formula, case, theory, remark, "mean lateral stress (at the highest normal stress, tension positive) [GPa]", shear stress on the boundary plane (at the highest normal stress) [GPa]
bcc Mo Σ9(114)[1-10] symmetric tilt grain boundary containing interstitial N, "36-site bicrystal (narrowest width 4.5 Å, GBs 14 Å apart) with one N per 0.21 nm² of GB, stretched normal to the GB plane at 0 K with the lateral cell vectors frozen", r2SCAN, -, 17.5, 0.0
interstitial phosphorus impurity at the Σ3 (111)[1-10] symmetric tilt grain boundary in body-centered cubic tungsten, "30-site bicrystal (narrowest width 4.5 Å, GBs 14 Å apart) with one P per 0.17 nm² of GB, stretched normal to the GB plane at 0 K with the lateral cell vectors frozen", r2SCAN, "a rearranged structure's, as its atoms slid first", 11.5, 0.0